DFT results

crystal; case; functional; result
α-cristobalite SiO2(101) with 4.9 single silanols per nm²; "reaction Si-O-H* + InMe3 → Si-O-InMe2* + CH4 (next cycle's ligand exchange; following O-H* + SiCl4 → O-SiCl3* + HCl and then O-SiCl3* + H2O → O-SiCl2(OH)* + HCl and then O-SiCl2(OH)* + H2O → O-SiCl(OH)2* + HCl and then O-SiCl(OH)2* + H2O → O-Si(OH)3* + HCl; the grafted Si is bonded to one O of the surface), 1.63 nm² cell"; r2SCAN+rVV10; "TS bond length of the new H-C bond 1.49 Å; TS bond length of the new In-O bond 2.30 Å; TS bond length of the scissile O-H bond 1.16 Å; TS bond length of the scissile In-C bond 2.39 Å; lower limit for the imaginary reaction-coordinate frequency of the activated complex 1042 cm^-1"
hydroxylated monoclinic ZrO2(001), with 7.5 bridging OH per nm²; "reaction O-AlMeCl* + H2O → O-AlCl(OH)* + CH4 (co-reactant's ligand exchange; following O-H* + AlMe2Cl → O-AlMeCl* + CH4; the grafted Al is bonded to two O and one OH of the surface), 1.07 nm² cell"; r2SCAN+rVV10; "TS bond length of the new H-C bond 1.51 Å; TS bond length of the new Al-O bond 1.94 Å; TS bond length of the scissile O-H bond 1.16 Å; TS bond length of the scissile Al-C bond 2.20 Å; lower limit for the imaginary reaction-coordinate frequency of the activated complex 905 cm^-1"
OH/H-terminated Ge(100)-(2×1), one of each per dimer, with all OH groups on the same side of the dimer row; reaction O-H* + ZnEt2 → O-ZnEt* + C2H6 (first ligand exchange), cell cross-section 1.28 nm² parallel to the surface; r2SCAN+rVV10; "d(H–C) at the TS (bond formed) 1.44 Å; d(Zn–O) at the TS (bond formed) 2.23 Å; TS bond length of the O–H bond that is cleaved 1.21 Å; TS bond length of the Zn–C bond that is cleaved 2.14 Å; lower bound on the size of the imaginary frequency along the reaction coordinate at the TS 1165 cm^-1"